DFT results

Compound & System & Theory & Remark & Result \\
\hline
wz-AlN with a cation-site Cr concentration of 16.7% & stress-free, Al$_{40}$Cr$_{8}$N$_{48}$ SQS supercell, one configuration, monodomain & HSE06 & not checked against measurements & piezoelectric stress constant e33 2.13 C m⁻²; piezoelectric stress constant e31 -0.61 C m⁻²; piezoelectric stress constant e15 -0.11 C m⁻²; substrate-clamped piezoelectric coefficient (e$_{31}$,f) -1.63 C m⁻² \\
homogeneous gas reaction SiCl(CH$_{3}$)$_{3}$ + SiH$_{2}$ → CH$_{3}$SiH$_{2}$SiCl(CH$_{3}$)CH$_{3}$ (bond insertion) & - & transition-state theory with Eckart tunneling on ωB97M-V//ωB97X-D3(BJ) & this method missed its lab check on rates; may be far slower at low pressure & common logarithm of the limiting high-pressure reaction probability per collision at 100 °C -10.5; common logarithm of the limiting high-pressure reaction probability per collision at 200 °C -9.3; common logarithm of the limiting high-pressure reaction probability per collision at 300 °C -8.6; common logarithm of the limiting high-pressure reaction probability per collision at 400 °C -8.0 \\